We ran HSE06 ΔSCF on r2SCAN+rVV10 geometries on a surface Hf atom (bonded to 6 O, and to Cl of the adsorbate; 1.1 Å below the adsorbate-free surface's top heavy atom; one of 2 alike) beside intact adsorbed SiCl4 on pristine monoclinic HfO2(001) (areal coverage of 0.95 per square nanometer) (remark: its lab check passed, but had no case like this; the surface is metastable, as it has a lower form; its calibration, in a metal, may not carry over; at best metastable, as a reacted form is lower; less sure for a transition metal in a compound) and found that its core-level Hf 4f7/2 binding energy (from the vacuum level of the adsorbate-free surface, calibrated to one measured line) is 22.31 eV.
When an O atom (neighbours Ga at 1.86 Å (which has 5 O), Zn at 1.89 Å (5 O), Zn at 1.90 Å (4 O); 3.94 Å from the defect) at an O vacancy (charge +2; the missing O was bonded to 3 In and 1 Zn; nearest metals Zn at 2.0 Å, In at 2.2 Å, In at 2.6 Å, Zn at 2.8 Å and In at 3.2 Å) in In-Ga-Zn oxide (amorphous, 2:1:2 metal atomic ratio) (broadening = 1 eV, energy calibrated to expt. ZnO peak) is calculated with r2SCAN with half a core hole (remark: not checked against measurements; a learned potential made the glass), the peak cross-section of the O K-edge absorption (1st of 6 peaks) is 1.01 Mb, the peak cross-section of the O K-edge absorption (2nd of 6 peaks) is 1.08 Mb, the peak cross-section of the O K-edge absorption (3rd of 6 peaks) is 0.79 Mb, the peak cross-section of the O K-edge absorption (4th of 6 peaks) is 0.61 Mb, the peak cross-section of the O K-edge absorption (5th of 6 peaks) is 0.62 Mb and the peak cross-section of the O K-edge absorption (6th of 6 peaks) is 0.53 Mb.
When a Mg–Mg defect pair (Mg_B–Mg_B) in hexagonal boron nitride (at the measured lattice, charge -2, atom: Mg with 4 N at 1.92 to 2.15 Å, part of the defect) is calculated with HSE06 ΔSCF on r2SCAN geometries (remark: such values missed their lab check, which had only other elements; the frozen core may make Mg's shifts 10 to 20% too large), the core-level Mg 2p binding-energy shift (relative to Mg on B's site at charge -1) is 0.22 eV.
We ran LC-ωPBE-D3(BJ)/SMD//B3LYP-D4 on the breaking of the silicon–silicon bond in SiF3-Si(SiH3)(GeH3)2 (a molecular model of SiGe) by the F⁻ ion in water (with 3 extra explicit water molecules and 1 M etchant, via an associative route) (remark: this method missed its lab check) and found that its Gibbs energy barrier at 25 °C (largest rise from the reactants or any minimum reached first) is 68.2 kJ/mol and its log10 of the Eyring rate per bond in s⁻¹ (25 °C, 1 mol/L of etchant) is 0.8.
We ran r2SCAN on a Ga–Au defect pair (Ga_Si–Au_Si) in Si (silicon) (N↑ − N↓ equivalent to 1 μB at q = +1 and 2 μB at q = 0) (remark: the spin is unsure; such values missed their lab check) and found that its emission width at 0 K (electron capture at charge +1) is 0.07 eV and its emission width at 0 K (hole capture at charge 0) is 0.04 eV.
We ran r2SCAN+rVV10 on polar Pca2₁ ZrO2 with cation-site Sc and anion-site Cl fractions of 3.12% and 1.56% respectively (σ = 0, one Zr31ScO63Cl SQS supercell, coherent polarization reversal with polar/spacer layer exchange) and found that its mean travel of the anions relative to the cations is 0.554 Å and its effective charge of an anion over its travel is -1.94 e.
When an O atom (bonded to 1 In, 1 Ga and 1 Zn; 2.01 Å from the defect) at interstitial H (charge -1; as a hydroxyl; nearest metals Ga at 2.5 Å, In at 2.7 Å, In at 2.8 Å, In at 3.2 Å and Ga at 3.2 Å) in In-Ga-Zn oxide (amorphous, 1:4:1 metal atomic ratio) is calculated with HSE06 on r2SCAN geometries (remark: such values missed their lab check; a learned potential made the glass; metals trap two of the electrons, and in HSE06 such forms are almost never as stable as charge +1), the quadrupole coupling C_Q of ¹⁷O is 4.74 MHz.
When an O atom (neighbours In at 2.10 Å (which has 6 O), In at 2.11 Å (6 O), In at 2.23 Å (6 O), In at 2.32 Å (6 O)) in amorphous In2O3 (defect-free quenched configuration #5, spectral broadening 1 eV, measured ZnO peak used as the energy calibration standard) is calculated with r2SCAN with a full core hole (remark: not checked against measurements; a learned potential made the glass), the peak cross-section of the O K-edge absorption (1st of 2 peaks) is 0.89 Mb and the peak cross-section of the O K-edge absorption (2nd of 2 peaks) is 0.98 Mb.
We ran binary-encounter-Bethe (BEB) theory on Hartree-Fock orbitals with an ωB97M-V threshold on gaseous W(CO)5(NMe3) (name: pentacarbonyl(trimethylamine)tungsten) (remark: not checked against measurements; its ionization threshold is unsure) and found that its total electron-impact ionization cross section at 8 eV is 0.357 Å², its total electron-impact ionization cross section at 10 eV is 1.69 Å², its total electron-impact ionization cross section at 12 eV is 2.91 Å², its total electron-impact ionization cross section at 15 eV is 4.55 Å², its total electron-impact ionization cross section at 20 eV is 8.92 Å² and its total electron-impact ionization cross section at 30 eV is 17.7 Å².
We ran r2SCAN-D4/SMD//B3LYP-D4 on Zr–N bond cleavage in Zr(OH)3-NHZr(OH)3 (a cluster model of an oxidized zirconium nitride surface) by HCl in aqueous solution (extra explicit H2O: 3, etchant: 1 mol/L, preassociated, pathway: metal binds incoming ligand first) (remark: this method missed its lab check; includes the metal's uptake of water; the metal may hold too few waters; forms with a further bridge, which can be much lower, were left out) and found that its Gibbs energy of the second transition state relative to the separated reactants (Zr-N breaks, 25 °C) is -128.5 kJ/mol.
We ran HSE06-D3(BJ) on r2SCAN+rVV10 geometries on a single H2 molecule on free-standing pristine H-phase WSe2 monolayer (at the equilibrium physisorption geometry) and found that its calculated gap between the filled and empty levels at Γ (in a periodic sheet of 81 atoms) is 2.03 eV.
When interstitial Cl (Cl_i) in zincblende boron arsenide (charge state +1, free-carrier scattering neglected) is calculated with r2SCAN + T-matrix and Boltzmann transport (remark: this method missed its lab check on dopants that give free carriers; rough, as an atom is too loosely held to be harmonic), the lattice thermal conductivity at 300 K (1e17 defects/cm³) is 1420 W/(m K), the lattice thermal conductivity at 300 K (1e18 defects/cm³) is 1200 W/(m K), the lattice thermal conductivity at 300 K (1e19 defects/cm³) is 544 W/(m K), the lattice thermal conductivity at 300 K (1e20 defects/cm³) is 148 W/(m K) and the lattice thermal conductivity at 300 K (1e21 defects/cm³) is 53.7 W/(m K).
We ran HISS on As on N's site next to a vacancy of N in wurtzite GaN (P63mc) (net spin 0 μB at charge +1 and 1 μB at charge 0, in a metastable form at charge +1) (remark: from an extrapolated curve; such barriers missed their lab check, and real ones can be far lower) and found that its classical capture barrier from the configuration-coordinate curves (electron capture at charge +1) is 0.00 eV.
When a Fe dopant on an Al site (Fe_Al) in AlN (aluminum nitride) (N↑ − N↓ equivalent to 4 μB at q = +1 and 5 μB at q = 0) is calculated with DD-r2SCAN, the mass-weighted displacement ΔQ between the charge states (+1/0) is 0.90 amu^½ Å and the largest displacement of an atom between the charge states (+1/0) is 0.07 Å.
We ran rev-vdW-DF2 on an ordered monolayer of the phosphonic acid C12H27O3P (R-PO(OH)2 → RPO3H* + ½ H2, R = dodecyl) on bare Re(0001) (4.36 molecules per nm², 2 per cell) (remark: this kind of calculation missed its lab check; such changes were mostly too negative) and found that its change in work function on coating is -2.62 eV.
When PFO adsorbed on Rh(100) is calculated with rev-vdW-DF2, the shortest bond from adsorbate O to surface Rh is 2.20 Å, the shortest bond from adsorbate P to surface Rh is 2.22 Å, the O-P bond length within the adsorbate is 1.60 Å and the P-F bond length within the adsorbate is 1.59 Å.
We ran RPBE//rev-vdW-DF2 on the decomposition of surface-bound CH3CH2I to surface-bound CH2CH2I and H on Ir(111) with 2.9 coadsorbed PF3 per nm² (in-plane cell area 1.03 nm²) and found that its activation barrier from the adsorbed reactant is 1.69 eV, its reverse activation barrier from the separately adsorbed products is 0.97 eV and its energy of the transition state less that on the clean surface, both relative to the gas is 1.30 eV.
We ran r2SCAN with HSE06 band edges on Pt on Al's site in InAl3P4 (P-43m) (an ordered alloy) and found that its lowest stable charge is -2 e.
We ran rev-vdW-DF2//r2SCAN+rVV10 on the reaction 1/2 Br2(g) → Br(surface) on Nb(110) slab, initially bare, with Br surface coverage of 13.0 atoms per square nanometre (surface area of 0.92 nm² per cell) (remark: r2SCAN+rVV10 missed its lab check; a rebuilt layer, which a real surface needn't reach) and found that its mean reaction energy (from zero up to this coverage) is -2.16 eV and its mean reaction energy (from 9.8 per nm² up to this coverage) is -1.02 eV.
We ran rev-vdW-DF2 on SiH3N(CH3)2 on Mo3Si(110) with Si termination and an Br precoverage of 7.4 per nm² (in-plane cell area 1.35 nm²) (remark: a rough estimate, and no saddle; the path's top lies elsewhere) and found that its energy to press the molecule through the layer, relative to the gas is 0.72 eV.
When the reaction Al* + NH3(g) → Al(NH3)* at a top Al atom (originally bonded to 5 F) on amorphous AlF3 (surface area of 1.39 nm² per cell) is calculated with RPBE//r2SCAN+rVV10 (remark: not checked against measurements; a state may be metastable; one site of one small amorphous model), the reaction energy of the ligand's uptake is -1.06 eV.
When Ge on C's site next to interstitial C in C (Fd-3m) (charge +1, C1 but nearly Cs symmetry, local vibrational mode: the 3rd highest of 3 found about its light atoms, mostly of atoms other than the defect's C) is calculated with RPBE at r2SCAN's lattice, the harmonic wavenumber is 1472 cm-1.
When a Zn atom (bonded to 4 O; 3.80 Å from the defect) at an O vacancy (charge 0; the missing O was bonded to 1 In, 1 Ga and 1 Zn; nearest metals Zn at 1.5 Å, Ga at 1.7 Å, In at 2.5 Å, In at 3.1 Å and Ga at 3.4 Å) in In-Ga-Zn oxide (amorphous, 3:2:1 metal atomic ratio) is calculated with LAK on r2SCAN geometries (remark: such values missed their lab check; a learned potential made the glass), the quadrupole coupling C_Q of ⁶⁷Zn is 19.3 MHz.
We ran harmonic transition-state theory on r2SCAN+rVV10//rev-vdW-DF2 on the reaction Al(CH3)2Cl* → Al(CH3)Cl* + CH3* on Al/Sc-terminated Al3Sc(111) precovered with 4.3 N(CH3)2 per nm² (1.16 nm² cell) (remark: the same calculation in rev-vdW-DF2 missed its lab check on clean surfaces' barriers; the saddle has no imaginary mode on a rigid slab; the layer rearranges into a higher form than its reference, and a lower one may exist; may be too fast, as any rise to the separated fragments isn't counted) and found that its log10 of the reaction probability per collision from the gas (300 °C, if the layer doesn't block it) is -14.0.
We ran G0W0@ωB97X-D3(BJ)//ωB97X-D3(BJ) on gaseous InS (name: indium monosulfide) (remark: not checked against measurements) and found that its binding energy of occupied level 7 (counted from the highest, with levels of like energy grouped) is 20.1 eV, its binding energy of occupied level 8 (counted from the highest, with levels of like energy grouped) is 25.3 eV and its binding energy of occupied level 9 (counted from the highest, with levels of like energy grouped) is 25.5 eV.
When free-standing 2H-MoTe2 ML with Hf at one Mo site and an H atom adsorbed beside it is calculated with HSE06 (remark: the same atoms are lower as another defect; the spin is unsure; such sites, shapes and spins missed their lab check), the net spin moment (charge +1) is 2 μB.
When the dissociation of adsorbed H2O into adsorbed OH and H on Mo(321) with 1.2 preadsorbed ethylbenzene molecules per nm² (1.67 nm² cell, PhEt: ethylbenzene) is calculated with harmonic transition-state theory on rev-vdW-DF2 (remark: this method missed its lab check on clean surfaces' barriers; any barrier to entering the layer is left out), the log10 of the reaction probability per collision from the gas (300 °C, if the layer doesn't block it) is 0.0.
We ran r2SCAN-D4//ωB97X-D3(BJ) on the gas-phase ion-pair formation e⁻ + As(NEt2)2(OH) → As(NEt2)2⁺ + OH⁻ + e⁻ (remark: not checked against measurements) and found that its thermochemical threshold energy at 0 K is 7.47 eV.
When F_O in amorphous In-Ga-Zn-O (In:Ga:Zn = 1:3:2) (O site originally coordinated by two Ga at 1.82 and 1.88 Å and one Zn at 1.94 Å) is calculated with r2SCAN (remark: a learned potential made the glass; not checked against measurements; one site in one model), the reaction energy of filling the O vacancy (negative if favourable) (from ½F2, charge 0 when empty and +1 when filled, Fermi level at the conduction band minimum) is -4.34 eV.
We ran r2SCAN+rVV10//rev-vdW-DF2 on the reaction 0.6071 Mo5Si3(s) + SiH3N(CH3)2(g) → 1.036 MoSi2(s) + 1/4 Si3N4(s) + 2 MoC(s) + 9/2 H2(g) (remark: not checked against measurements) and found that its electronic reaction energy is -1.34 eV, its reaction free energy with each gas at 1 bar (200 °C) is -3.61 eV, its reaction free energy with each gas at 1 bar (300 °C) is -3.93 eV and its reaction free energy with each gas at 1 bar (400 °C) is -4.26 eV.
We ran RPBE-D3//r2SCAN+rVV10 on B2H6 on rutile TiO2(110) with a chlorinated surface of 2.6 terminal and 2.6 bridging Cl per nm² (intact molecule, surface coverage 0.87 nm^-2) (remark: not checked against measurements; depends on the slab's thickness; at best metastable, as a reacted form is lower in r2SCAN+rVV10) and found that its adsorption energy (negative if bound) is -0.57 eV.
When a surface Co atom (bonded to 9 Co, and to O of the adsorbate; 0.1 Å above the adsorbate-free surface's top heavy atom; one of 3 alike) beside intact adsorbed CF3COOH on clean Co(0001) (areal coverage of 1.19 per square nanometer) is calculated with RPBE ΔSCF on r2SCAN+rVV10 geometries (remark: its lab check passed, but had no case like this; its calibration, in a metal, may not carry over; about the mean of a spin-split line), the core-level Co 2p3/2 binding energy (from the Fermi level, calibrated to one measured line) is 778.08 eV.